Simulation summary

* Ta3Co7FeAl (P3m1): SevenNet-0 (machine-learned potential) Hill-averaged shear modulus G_H 36.97 GPa, modulus of elasticity (Hill average) 104.7 GPa, c11 284.1 GPa, c12 178.0 GPa, c13 166.6 GPa, c33 269.6 GPa
* InAlWSe6 (P-31c): PET-MAD-S 1.6 (machine-learned potential) Hill-averaged shear modulus G_H 26.44 GPa, modulus of elasticity (Hill average) 70.11 GPa, c11 123.3 GPa, c12 54.90 GPa, c13 43.85 GPa, c33 85.74 GPa
* BaSrSc4O8 (P-31m): DFT (PBEsol) Hill-averaged shear modulus G_H 11.70 GPa, modulus of elasticity (Hill average) 33.57 GPa, c11 113.6 GPa, c12 110.7 GPa, c13 55.56 GPa
* Na2LiRhH6 (P-3m1): r2SCAN meta-GGA Hill-averaged shear modulus G_H 14.17 GPa, modulus of elasticity (Hill average) 34.62 GPa, c11 53.59 GPa, c12 10.58 GPa, c13 -2.42 GPa
* Mn3Co13 (Cmm2): MACE-MPA-0 (machine-learned potential) Hill-averaged shear modulus G_H 80.29 GPa, modulus of elasticity (Hill average) 192.7 GPa, VRH Poisson's ratio 0.200, longitudinal wave velocity of the polycrystalline aggregate 4.924 km s⁻¹, transverse elastic wave velocity in the polycrystal 3.016 km s⁻¹, Debye temperature (elastic) 446.4 K
* Ba2Au6MgTl5 (Pm): PET-MAD-S 1.6 (machine-learned potential) Hill-averaged shear modulus G_H 14.29 GPa, modulus of elasticity (Hill average) 38.76 GPa, VRH Poisson's ratio 0.356, longitudinal wave velocity of the polycrystalline aggregate 2.368 km s⁻¹, transverse elastic wave velocity in the polycrystal 1.120 km s⁻¹, Debye temperature (elastic) 126.6 K
* SrAgPb (P-62m): PET-MAD-S 1.6 (machine-learned potential) (remark: doubtful: it relaxed to a cell whose proportions differ from the given one's by over 8%) Hill-averaged shear modulus G_H 13.22 GPa, modulus of elasticity (Hill average) 35.38 GPa, c11 50.99 GPa, c12 21.02 GPa, c13 35.10 GPa, c33 49.03 GPa
* LuAl2Ga6 (P6/mmm): SevenNet-0 (machine-learned potential) Hill-averaged shear modulus G_H 4.43 GPa, modulus of elasticity (Hill average) 12.99 GPa, c11 73.67 GPa, c12 71.89 GPa, c13 50.80 GPa, c33 76.92 GPa
* SiGe (P-6m2): optB88-vdW Hill-averaged shear modulus G_H 54.55 GPa, modulus of elasticity (Hill average) 130.2 GPa, c11 153.2 GPa, c12 37.08 GPa, c13 20.45 GPa
* AgInTe2 (I-42d): DFT (PBEsol) Hill-averaged shear modulus G_H 14.47 GPa, modulus of elasticity (Hill average) 39.16 GPa, c11 56.28 GPa, c12 38.69 GPa, c13 38.77 GPa, c33 55.91 GPa
* CH4As2Te (P2_1/c): rVV10 Hill-averaged shear modulus G_H 3.14 GPa, modulus of elasticity (Hill average) 8.36 GPa, VRH Poisson's ratio 0.331
* CsRb3Cd4O2Te4 (P1): SevenNet-l3i5 (machine-learned potential) Hill-averaged shear modulus G_H 8.57 GPa, modulus of elasticity (Hill average) 22.08 GPa, VRH Poisson's ratio 0.288, longitudinal wave velocity of the polycrystalline aggregate 2.419 km s⁻¹, transverse elastic wave velocity in the polycrystal 1.320 km s⁻¹, Debye temperature (elastic) 136.2 K
* silicon tetrafluoride (I-43m): PET-OMat-S+D3(BJ) (machine-learned potential) Hill-averaged shear modulus G_H 5.68 GPa, modulus of elasticity (Hill average) 14.49 GPa, c11 14.80 GPa, c12 8.75 GPa, c44 8.65 GPa, VRH Poisson's ratio 0.276
* V6InSn (Pm-3): SevenNet-l3i5 (machine-learned potential) Hill-averaged shear modulus G_H 32.85 GPa, modulus of elasticity (Hill average) 92.10 GPa, c11 207.1 GPa, c12 130.6 GPa, c44 29.69 GPa, VRH Poisson's ratio 0.402
* BeSiP2 (Amm2): PET-OMat-S (machine-learned potential) Hill-averaged shear modulus G_H 61.65 GPa, modulus of elasticity (Hill average) 149.7 GPa, VRH Poisson's ratio 0.215, longitudinal wave velocity of the polycrystalline aggregate 8.336 km s⁻¹, transverse elastic wave velocity in the polycrystal 5.025 km s⁻¹, Debye temperature (elastic) 645.4 K
* Lu3RuGa2Zn3 (P-62m), on the lattice of Sc3RuGa2Zn3: DFT (PBEsol) (remark: doubtful) Hill-averaged shear modulus G_H 37.30 GPa, modulus of elasticity (Hill average) 101.8 GPa, VRH Poisson's ratio 0.364, longitudinal wave velocity of the polycrystalline aggregate 4.079 km s⁻¹, transverse elastic wave velocity in the polycrystal 1.884 km s⁻¹, Debye temperature (elastic) 246.3 K
* VGeO4 (I-4): MACE-MPA-0 (machine-learned potential) (remark: doubtful: it relaxed to a cell whose proportions differ from the given one's by over 8%) Hill-averaged shear modulus G_H 10.23 GPa, modulus of elasticity (Hill average) 25.96 GPa, c11 39.82 GPa, c12 -3.10 GPa, c13 15.44 GPa, c33 39.36 GPa
* MgSnPAs (I212121): PET-OMat-S (machine-learned potential) Hill-averaged shear modulus G_H 25.42 GPa, modulus of elasticity (Hill average) 64.97 GPa, VRH Poisson's ratio 0.278, longitudinal wave velocity of the polycrystalline aggregate 4.649 km s⁻¹, transverse elastic wave velocity in the polycrystal 2.578 km s⁻¹, Debye temperature (elastic) 284.9 K
* Ba2SrAlO (P4/mmm): MACE-MPA-0 (machine-learned potential) Hill-averaged shear modulus G_H 23.88 GPa, modulus of elasticity (Hill average) 58.42 GPa, c11 63.12 GPa, c12 15.80 GPa, c13 23.18 GPa, c33 67.20 GPa
* Cu3Ag (Pmm2): SevenNet-l3i5 (machine-learned potential) Hill-averaged shear modulus G_H 31.40 GPa, modulus of elasticity (Hill average) 86.94 GPa, VRH Poisson's ratio 0.384, longitudinal wave velocity of the polycrystalline aggregate 4.259 km s⁻¹, transverse elastic wave velocity in the polycrystal 1.846 km s⁻¹, Debye temperature (elastic) 261.1 K
* SiPdGe (Pnma): PET-OMat-S (machine-learned potential) Hill-averaged shear modulus G_H 33.53 GPa, modulus of elasticity (Hill average) 89.82 GPa, VRH Poisson's ratio 0.340, longitudinal wave velocity of the polycrystalline aggregate 4.577 km s⁻¹, transverse elastic wave velocity in the polycrystal 2.256 km s⁻¹, Debye temperature (elastic) 291.0 K
* Mg2Cd2S3Te (R3m): DFT (PBEsol) Hill-averaged shear modulus G_H 15.63 GPa, modulus of elasticity (Hill average) 42.63 GPa, c11 79.45 GPa, c12 40.67 GPa, c13 35.75 GPa
* Cs2CaSnO4 (P2/m): SevenNet-l3i5 (machine-learned potential) Hill-averaged shear modulus G_H 36.71 GPa, modulus of elasticity (Hill average) 93.95 GPa, VRH Poisson's ratio 0.280, longitudinal wave velocity of the polycrystalline aggregate 4.624 km s⁻¹, transverse elastic wave velocity in the polycrystal 2.557 km s⁻¹, Debye temperature (elastic) 323.3 K
* W3Ir2Ni (P4/mmm): PET-OMat-S (machine-learned potential) Hill-averaged shear modulus G_H 146.4 GPa, modulus of elasticity (Hill average) 376.5 GPa, c11 578.2 GPa, c12 110.8 GPa, c13 205.5 GPa, c33 443.5 GPa